Crystal	Symmetry	Method	Result
BaSb$_{2}$	P2$_{1}$/m, monoclinic	r²SCAN+rVV10	γ (most stable face and termination) 0.46 J/m²; work function Φ for the most stable facet and termination 3.39 eV
Ti$_{2}$W	P$\bar{3}$m1, trigonal	PBEsol	γ (most stable face and termination) 2.21 J/m²; work function Φ for the most stable facet and termination 4.36 eV
In2BiSb	I-42d	r²SCAN+rVV10	γ (most stable face and termination) 0.43 J/m²
MnPd$_{6}$Bi	P4/mmm, tetragonal	r²SCAN+rVV10	γ (most stable face and termination) 1.02 J/m²
ScPdSn	P$\bar{6}$2c, hexagonal	r2SCAN	γ (most stable face and termination) 1.06 J/m²
U2RhGe2	C2/m	r2SCAN	γ (most stable face and termination) 0.99 J/m²
BaRh$_{3}$Ge$_{2}$	Imma, orthorhombic	r2SCAN	γ (most stable face and termination) 1.00 J/m²
Sc2NiAl8	P4/mmm	r2SCAN	γ (most stable face and termination) 1.32 J/m²; work function Φ for the most stable facet and termination 4.29 eV
InGe$_{3}$Bi	P2$_{1}$/m, monoclinic	r²SCAN+rVV10	γ (most stable face and termination) 0.42 J/m²; work function Φ for the most stable facet and termination 4.19 eV
YSc$_{2}$S$_{3}$	P$\bar{3}$m1, trigonal	r2SCAN	γ (most stable face and termination) 0.59 J/m²; work function Φ for the most stable facet and termination 2.60 eV
Zr4C3N	R-3m	r2SCAN	γ (most stable face and termination) 1.65 J/m²; work function Φ for the most stable facet and termination 3.28 eV
ScMn$_{2}$Al$_{5}$	I4/mmm, tetragonal	r2SCAN	γ (most stable face and termination) 1.48 J/m²; work function Φ for the most stable facet and termination 3.70 eV
Ba$_{3}$Ag$_{4}$Bi$_{4}$	Immm, orthorhombic	r²SCAN+rVV10	γ (most stable face and termination) 0.56 J/m²
Y3Sb2Se	Immm	r²SCAN+rVV10	γ (most stable face and termination) 0.73 J/m²; work function Φ for the most stable facet and termination 3.20 eV
Ta$_{3}$W	Immm, orthorhombic	r2SCAN	γ (most stable face and termination) 2.66 J/m²; work function Φ for the most stable facet and termination 4.93 eV
Ba$_{2}$PtSb$_{2}$	C2/m, monoclinic	r²SCAN+rVV10	γ (most stable face and termination) 0.52 J/m²
LiPd$_{6}$Te	I4/mmm, tetragonal	r2SCAN	γ (most stable face and termination) 0.40 J/m²
Zr4Rh2N	Fd-3m	r2SCAN	γ (most stable face and termination) 1.66 J/m²; work function Φ for the most stable facet and termination 2.96 eV
Sr7In3O2	I4/mmm	r2SCAN	γ (most stable face and termination) 0.35 J/m²; work function Φ for the most stable facet and termination 2.95 eV
SrIrIn$_{2}$	Cmcm, orthorhombic	PBEsol	γ (most stable face and termination) 0.60 J/m²; work function Φ for the most stable facet and termination 2.42 eV
alpha-Ta$_{5}$Si$_{3}$	I4/mcm, tetragonal	r2SCAN	γ (most stable face and termination) 1.93 J/m²; work function Φ for the most stable facet and termination 4.44 eV
Mn$_{3}$Co$_{4}$Ge	I4/mmm, tetragonal	r2SCAN	γ (most stable face and termination) 1.09 J/m²; work function Φ for the most stable facet and termination 3.68 eV
Mn$_{3}$Ni$_{2}$RhP$_{3}$	Amm2, orthorhombic	r2SCAN	γ (most stable face and termination) 1.26 J/m²; work function Φ for the most stable facet and termination 4.42 eV
Pu$_{2}$Hg$_{3}$Bi$_{3}$	Pmmm, orthorhombic	r2SCAN	γ (most stable face and termination) 0.39 J/m²